## GeBiSbTe4 [R-3m, no. 166]
rVV10 results
electron effective mass: 0.13 m_0

## ScGa3Al2N6 [P3m1]
PBE results
electron effective mass: 0.23 m_0

## Sc2TaNbO8 [P2, no. 3], -1.2% axial strain in the [100] direction
LDA results
electron effective mass: 2.00 m_0

## BeBrCl [Pbam, no. 55], -3% uniaxial deformation along [001], cell otherwise fixed
r2SCAN+rVV10 results
electron effective mass: 0.54 m_0

## Zn5S4Se [Imm2, no. 44]
LDA results
electron effective mass: 0.14 m_0

## KLiHI [P4mm, no. 99], biaxial ε_∥ = +1.5%, (100) plane
PBE results
remark: doubtful
electron effective mass: 0.60 m_0

## BiSbSeTe2, freestanding sheet, uniaxially strained in-plane by +1.6%, normal to a shortest lattice vector
PBEsol results
electron effective mass: 0.09 m_0

## Ba2AlTaO6 [P4/mmm, no. 123]
PBEsol results
remark: doubtful
electron effective mass: 0.42 m_0

## Li2SnBr4Cl2 [I4/mmm, no. 139]
PBEsol results
electron effective mass: 0.30 m_0

## InGa2Al3N6 [Cm, no. 8]
r2SCAN results
electron effective mass: 0.25 m_0

## HfSiC2 [P3m1, no. 156]
RPBE results
remark: doubtful
electron effective mass: 0.80 m_0

## InGaS2, freestanding sheet, +0.5% uniaxial strain along the shortest lattice vector
GLLB-SC results
electron effective mass: 0.28 m_0